Computed values

compound; system; method; remark; result
polar orthorhombic HfO2 doped with 50% Zr (cation-site basis), dopant-ordered by filling adjacent cation planes perpendicular to the Pca2_1 c axis in turn; Hf16Zr16O64 cell relaxed to zero stress, P reversal in 32 f.u., lowest-energy path obtained with no constraints imposed; HSE06 on r²SCAN+rVV10 geometries; not checked against measurements; polarization switching barrier 68.2 meV per formula unit
GaN (wurtzite), Y content 16.7% of cation sites; (0001) film, -3% biaxial strain, one Ga40Y8N48 SQS, lowest-barrier unconstrained switching path found, 48 f.u.; DFT (r2SCAN); not checked against measurements; polarization switching barrier 92.8 meV per formula unit
polar orthorhombic (Pca21) ZrO2 with Ge on 6.25% of the cation sites; (001) film at -1% biaxial strain, one quasi-random Zr30Ge2O64 cell, uniform polarization reversal with oxygen crossing the cation planes, through Pbcm; DFT-PBEsol; not checked against measurements; "polarization switching barrier 136.7 meV per formula unit; energy of the polarization-reversed state with respect to the starting state, for a fixed dopant arrangement 0.4 meV per formula unit; ferroelectric polarization P_s along c, half of the total reversal 2P_s 74.7 μC/cm2"
samarium-doped HfO2 in the polar Pca2_1 phase, Sm on 6.25% of cation sites with compensating V_O on 1.56% of O sites; stress-free, one Hf30Sm2O63 SQS, homogeneous ferroelectric reversal, oxygen shifting across the cation planes via the Pbcm phase; DFT (LDA); not checked against measurements; "polarization switching barrier 155.3 meV per formula unit; energy of the polarization-reversed state with respect to the starting state, for a fixed dopant arrangement 3.7 meV per formula unit; ferroelectric polarization P_s along c, half of the total reversal 2P_s 66.5 μC/cm2"
polar orthorhombic (Pca21) HfO2; (001) film at -2% biaxial strain, uniform polarization reversal through the tetragonal structure; RPA@r²SCAN on r²SCAN+rVV10 geometries; not checked against measurements; polarization switching barrier 85.4 meV per formula unit
GaN (wurtzite), La content 33.3% of cation sites; (0001)-oriented film at +1% epitaxial strain, biaxial, one Ga32La16N48 special quasirandom structure, uniform switching through the hexagonal layered (h-BN-type) phase; DFT (LDA); not checked against measurements; "polarization switching barrier 305.4 meV per formula unit; energy of the polarization-reversed state with respect to the starting state, for a fixed dopant arrangement 3.5 meV per formula unit; ferroelectric polarization P_s along c, half of the total reversal 2P_s 108.5 μC/cm2"
charge-compensated Gd/Ti co-doped polar orthorhombic HfO2 (Pca2_1) with Gd on 12.5% and Ti on 6.25% of cation sites and vacancies on 3.12% of O sites; stress-free, single Hf26Gd4Ti2O62 special quasirandom structure, lowest-barrier path found without constraints for polarization reversal in 32 formula units; DFT (LDA); "not checked against measurements; the polar phase is strongly distorted"; polarization switching barrier 57.9 meV per formula unit
wurtzite AlN with Sc on 25% of the cation sites; (0001) film at -2% biaxial strain, one quasi-random Al36Sc12N48 cell, lowest unconstrained path found for polarization reversal in 48 formula units; DFT (LDA); not checked against measurements; polarization switching barrier 87.2 meV per formula unit
polar orthorhombic (Pca21) ZrO2 with Ce on 6.25% of the cation sites; (001) film at +1% biaxial strain, one quasi-random Zr30Ce2O64 cell, uniform polarization reversal through the tetragonal structure; r²SCAN+rVV10; not checked against measurements; "polarization switching barrier 34.3 meV per formula unit; energy of the polarization-reversed state with respect to the starting state, for a fixed dopant arrangement 2.7 meV per formula unit; ferroelectric polarization P_s along c, half of the total reversal 2P_s 47.3 μC/cm2"
dysprosium-doped HfO2 in the polar Pca2_1 phase, Dy on 6.25% of cation sites with compensating V_O on 1.56% of O sites; stress-free, one Hf30Dy2O63 SQS, homogeneous ferroelectric reversal, oxygen shifting across the cation planes via the Pbcm phase; HSE06 on r²SCAN+rVV10 geometries; not checked against measurements; polarization switching barrier 190.7 meV per formula unit
Zn0.67Mg0.33O (wurtzite), Sr content 8.33% of cation sites; stress-free, single Zn28Mg16Sr4O48 special quasirandom structure, lowest-barrier path found without constraints for polarization reversal in 48 formula units; DFT (r2SCAN); not checked against measurements; polarization switching barrier 45.0 meV per formula unit
cerium-doped HfO2 in the polar Pca2_1 phase, Ce on 18.8% of cation sites; zero stress, one Hf26Ce6O64 SQS supercell, coherent switching path through the t-phase; HSE06 on r²SCAN+rVV10 geometries; not checked against measurements; polarization switching barrier 39.0 meV per formula unit
wurtzite AlN with Sc on 41.7% of the cation sites; (0001) film at -2% biaxial strain, one quasi-random Al28Sc20N48 cell, uniform polarization reversal through the layered hexagonal structure; HSE06 on r²SCAN+rVV10 geometries; not checked against measurements; polarization switching barrier 309.5 meV per formula unit
silicon-doped Hf0.5Zr0.5O2 in the polar Pca2_1 phase, Si on 6.25% of cation sites; biaxially strained (-2%) (001) film, single Hf15Zr15Si2O64 SQS, coherent polarization reversal through the tetragonal structure; DFT-PBEsol; not checked against measurements; "polarization switching barrier 49.2 meV per formula unit; energy of the polarization-reversed state with respect to the starting state, for a fixed dopant arrangement 11.9 meV per formula unit; ferroelectric polarization P_s along c, half of the total reversal 2P_s 51.1 μC/cm2"
tin-doped ZrO2 in the polar Pca2_1 phase, Sn on 25% of cation sites; stress-free, single Zr24Sn8O64 special quasirandom structure, lowest-barrier path found without constraints for polarization reversal in 32 formula units; r²SCAN+rVV10; "not checked against measurements; its saddle is one of uniform reversal"; polarization switching barrier 14.6 meV per formula unit
zirconium-doped HfO2 in the polar Pca2_1 phase, Zr on 25% of cation sites; zero stress, one Hf24Zr8O64 SQS supercell, coherent switching path through the t-phase; DFT (LDA); not checked against measurements; "polarization switching barrier 67.4 meV per formula unit; energy of the polarization-reversed state with respect to the starting state, for a fixed dopant arrangement -0.1 meV per formula unit; ferroelectric polarization P_s along c, half of the total reversal 2P_s 56.8 μC/cm2"
o-HfO2:Zr (Pca2₁, 25% of cations) with the dopants filling successive neighbouring cation planes stacked along [010]; Hf24Zr8O64 cell relaxed to zero stress, P reversal in 32 f.u., lowest-energy path obtained with no constraints imposed; r²SCAN+rVV10; not checked against measurements; polarization switching barrier 62.0 meV per formula unit
GaN (wurtzite), B content 4.17% of cation sites; (0001) film, 0% biaxial strain, one Ga46B2N48 SQS, lowest-barrier unconstrained switching path found, 48 f.u.; DFT (LDA); not checked against measurements; polarization switching barrier 116.3 meV per formula unit
polar orthorhombic (Pca21) Hf0.5Zr0.5O2 with La on 6.25% of the cation sites and compensating vacancies on 1.56% of the O sites; (111) film at +1% biaxial strain, one quasi-random Hf15Zr15La2O63 cell, uniform polarization reversal through the tetragonal structure; DFT (r2SCAN); "not checked against measurements; the tetragonal structure is no minimum here, so the path may pass by others"; "polarization switching barrier 57.6 meV per formula unit; energy of the polarization-reversed state with respect to the starting state, for a fixed dopant arrangement 37.8 meV per formula unit; ferroelectric polarization P_s along c, half of the total reversal 2P_s 43.1 μC/cm2"
cerium-doped Hf0.5Zr0.5O2 in the polar Pca2_1 phase, Ce on 6.25% of cation sites; biaxially strained (+2%) (111) film, single Hf15Zr15Ce2O64 SQS, coherent polarization reversal through the tetragonal structure; HSE06 on r²SCAN+rVV10 geometries; "not checked against measurements; the tetragonal structure is distorted"; polarization switching barrier 33.8 meV per formula unit
AlN (wurtzite), Sc content 33.3% of cation sites; (0001)-oriented film at 0% epitaxial strain, biaxial, one Al32Sc16N48 special quasirandom structure, uniform switching through the hexagonal layered (h-BN-type) phase; r²SCAN+rVV10; not checked against measurements; "polarization switching barrier 228.8 meV per formula unit; energy of the polarization-reversed state with respect to the starting state, for a fixed dopant arrangement 1.3 meV per formula unit"
ZnO (wurtzite), Mg content 50% of cation sites; (0001)-oriented film at -2% epitaxial strain, biaxial, one Zn24Mg24O48 special quasirandom structure, uniform switching through the hexagonal layered (h-BN-type) phase; DFT (LDA); not checked against measurements; "polarization switching barrier 310.3 meV per formula unit; energy of the polarization-reversed state with respect to the starting state, for a fixed dopant arrangement -0.1 meV per formula unit"
calcium-doped HfO2 in the polar Pca2_1 phase, Ca on 3.12% of cation sites with compensating V_O on 1.56% of O sites; (111) film with ε_xx = ε_yy = -2% in the film plane, one Hf31CaO63 SQS supercell, homogeneous reversal via space group Pbcm, O atoms traversing the cation planes; DFT (LDA); not checked against measurements; "polarization switching barrier 146.0 meV per formula unit; energy of the polarization-reversed state with respect to the starting state, for a fixed dopant arrangement 0.3 meV per formula unit; ferroelectric polarization P_s along c, half of the total reversal 2P_s 64.8 μC/cm2"
wurtzite AlN with 4.17% Mg and 2.08% V on the cation sublattice; stress-free, single Al45Mg2VN48 special quasirandom structure, lowest-barrier path found without constraints for polarization reversal in 48 formula units; DFT (r2SCAN); not checked against measurements; polarization switching barrier 84.4 meV per formula unit
polar orthorhombic (Pca21) HfO2 with La on 6.25% of the cation sites and Ta on 6.25% of the cation sites; stress-free, one quasi-random Hf28La2Ta2O64 cell, lowest unconstrained path found for polarization reversal in 32 formula units; HSE06 on r²SCAN+rVV10 geometries; "not checked against measurements; the saddle is unconfirmed"; polarization switching barrier 33.6 meV per formula unit
polar orthorhombic (Pca21) HfO2 with Co on 3.12% of the cation sites and compensating vacancies on 1.56% of the O sites; stress-free, one quasi-random Hf31CoO63 cell, uniform polarization reversal with the polar and spacer layers swapping roles; DFT (r2SCAN); "not checked against measurements; another path to the same state is lower"; polarization switching barrier 76.0 meV per formula unit
polar o-phase of ZrO2 (Pca2_1) with Sn substituting 6.25% of the cations and 1.56% of the O sites left vacant without charge compensation; stress-free, one Zr30Sn2O63 SQS, homogeneous ferroelectric reversal, oxygen shifting across the cation planes via the Pbcm phase; r²SCAN+rVV10; not checked against measurements; "polarization switching barrier 121.3 meV per formula unit; energy of the polarization-reversed state with respect to the starting state, for a fixed dopant arrangement 0.1 meV per formula unit; ferroelectric polarization P_s along c, half of the total reversal 2P_s 67.2 μC/cm2"
AlN (wurtzite), Sc content 16.7% of cation sites; (0001) film, -3% biaxial strain, one Al40Sc8N48 SQS, lowest-barrier unconstrained switching path found, 48 f.u.; DFT-PBEsol; not checked against measurements; polarization switching barrier 85.3 meV per formula unit
cerium-doped HfO2 in the polar Pca2_1 phase, Ce on 6.25% of cation sites; (001) film, -2% biaxial strain, one Hf30Ce2O64 SQS, lowest-barrier unconstrained switching path found, 32 f.u.; DFT-PBEsol; "not checked against measurements; the path passes a structure below both polar states"; polarization switching barrier 34.0 meV per formula unit
manganese-doped ZrO2 in the polar Pca2_1 phase, Mn on 3.12% of cation sites with compensating V_O on 1.56% of O sites; zero stress, one Zr31MnO63 SQS supercell, coherent switching path through the t-phase; DFT (LDA); not checked against measurements; "polarization switching barrier 28.3 meV per formula unit; energy of the polarization-reversed state with respect to the starting state, for a fixed dopant arrangement 8.4 meV per formula unit; ferroelectric polarization P_s along c, half of the total reversal 2P_s 51.9 μC/cm2"
Y,F-codoped polar orthorhombic ZrO2 (Pca2₁) with Y on 6.25% of cation sites and F on 3.12% of anion sites; stress-free, one Zr30Y2O62F2 SQS, homogeneous ferroelectric reversal, oxygen shifting across the cation planes via the Pbcm phase; r²SCAN+rVV10; not checked against measurements; "polarization switching barrier 126.0 meV per formula unit; energy of the polarization-reversed state with respect to the starting state, for a fixed dopant arrangement 0.0 meV per formula unit; ferroelectric polarization P_s along c, half of the total reversal 2P_s 64.6 μC/cm2"
AlN in the B4 (wurtzite) structure; (0001) film, -2% biaxial strain, homogeneous polarization switching via the h-BN-like structure; DFT (LDA); not checked against measurements; polarization switching barrier 583.8 meV per formula unit